Calculated properties

ZrHfMo in I4mm (at the lattice parameters of ZrNbMo) was studied in GGA-PBEsol, where its mean density of states in a window of roughly ±0.2 eV centred on E$_F$ equals 1.436 states/eV per atom, its mean Fermi velocity ⟨v$_F$⟩ equals 3.316 10⁵ m/s, its isotropically averaged Drude plasma energy equals 5.506 eV, its ab-plane unscreened plasma frequency equals 6.044 eV, its c-axis Drude plasma frequency equals 4.232 eV and its (ρλ)_avg over directions equals 6.519 10⁻¹⁶ Ω m².